Simulation summary

At the transition-state theory on r2SCAN-D4//PBE0-D3(BJ) level, the gas-phase reaction SiH3(NiPr2) → SiH2 + HNiPr2 (remark: not checked against measurements; the saddle lies below the separated products) shows a log10 of the high-pressure rate constant in s⁻¹ (200 °C) of -15.2, a log10 of the high-pressure rate constant in s⁻¹ (300 °C) of -10.2 and a log10 of the high-pressure rate constant in s⁻¹ (400 °C) of -6.7.

At the RPBE//rev-vdW-DF2 level, *MoO(CH2CHCH2) → *Mo(CH2CHCH2) + *O over Mo(321) (remark: this method puts whole depositions too far uphill) shows a reaction energy (each species adsorbed separately) of -0.22 eV.

According to transition-state theory on optB88-vdW//r2SCAN+rVV10, tetrakis(ethylmethylamido)hafnium adsorbed on a full inhibitor layer of pyridine (bound by pyridine → pyridine*; 2.5 per nm²) on bare Ru(0001) (1.57 nm² cell) (remark: not checked against measurements; the inhibitors move aside, over an unknown barrier; with estimated vibrations) has a log10 of the rate constant of molecular desorption in s⁻¹ (150 °C) of 12.9.

At the r2SCAN level, an O atom (bonded to 1 In, 1 Ga and 1 Zn; 3.42 Å from the defect) at an O vacancy (charge 0; the missing O was bonded to 1 In and 1 Ga; nearest metals In at 1.6 Å, Ga at 1.6 Å, In at 3.2 Å, Zn at 3.6 Å and Ga at 3.8 Å) in low-density amorphous structure of InGaZnO4 at 4.75 grams per cubic centimetre (remark: such values missed their lab check; a learned potential made the glass) shows a quadrupole coupling C_Q of ¹⁷O of 4.42 MHz and a field-gradient asymmetry η of 0.83.

According to r2SCAN+rVV10, tetragonal (P42/nmc) Hf0.5Zr0.5O2 with Si on 6.25% of the cation sites (clamped to the polar phase's (001) plane at -1% biaxial strain, in its own lowest orientation, one quasi-random Hf15Zr15Si2O64 cell) (remark: this method missed its lab check; the tetragonal cell is distorted, and is tetragonal only on average) has a mean static permittivity (at fixed strain) of 29.7, a static permittivity normal to the film (at fixed strain, with its fourfold axis in the film's plane) of 33.6, a lowest principal static permittivity (at fixed strain) of 18.9, a middle principal static permittivity (at fixed strain) of 33.2 and a highest principal static permittivity (at fixed strain) of 36.9.

At the scalar-relativistic r2SCAN level, an isolated neutral Li–Zn atom pair (lowest electronic state found, the interaction energy over the bare nuclei's repulsion) (remark: not checked against measurements) shows a screening function (0.07 Å apart) of 0.594, a screening function (0.1 Å apart) of 0.497, a screening function (0.125 Å apart) of 0.434, a screening function (0.15 Å apart) of 0.380, a screening function (0.2 Å apart) of 0.291 and a screening function (0.25 Å apart) of 0.223.

At the ωB97M-V/SMD//B3LYP-D4 with 12 explicit outer waters level, the neutral complex [MoOCl2(H2O)3] in water (octahedral, singlet) shows a total intrinsic atomic orbital charge on the outer waters of 0.26 e.

At the CCSD(T)//ωB97X-D3(BJ) level, the gas-phase ion-pair dissociation e⁻ + MoSF3 → MoF3⁺ + S⁻ + e⁻ (remark: not checked against measurements; some of this molecule's thresholds have a large triples correction) shows a thermochemical threshold energy at 0 K of 11.39 eV.

At the LAK on r2SCAN geometries level, a Zn atom (bonded to 4 O at 1.92 to 1.99 Å) in amorphous 1:1:4 indium-gallium-zinc oxide (defect-free, quenched sample 4) (remark: such values missed their lab check; a learned potential made the glass) shows a quadrupole coupling C_Q of ⁶⁷Zn of -19.4 MHz.

At the r2SCAN+rVV10 level, the W/o-Hf0.5Zr0.5O2/W stack in short circuit ((001)-oriented Pca2_1 film, (110)-oriented metal) (8 cation planes thick, ordered alloy, bcc W strained to fit the film, abrupt single-domain model, polarization counted from cubic fluorite, with 1 O added for each outermost cation at its top interface, polarized away from the top interface, planes counted from the interface that the polarization points away from) (remark: not checked against measurements) shows an out-of-plane polar cation-anion offset in cation plane 7 of 0.30 Å.

At the r2SCAN level, a hydrogen interstitial defect in m-HfO2 (charge -1, C1 symmetry, local vibrational mode: the 2nd highest of 3) shows a harmonic wavenumber of 1400 cm-1 and a harmonic wavenumber (D in place of the defect's H) of 1006 cm-1.

According to HSE06 ΔSCF on r2SCAN+rVV10 geometries, a C atom (bonded to 3 F and C) of intact adsorbed CF3COOH on hydroxylated α-Al2O3(0001), with 15.3 bridging OH per nm² (coverage 0.73 per nm²) (remark: not checked against measurements; partly dissociated, with a bond stretched by over 18%) has a core-level C 1s binding-energy shift (relative to C bonded to 3 F and C in gaseous CF3COOH) of -2.24 eV.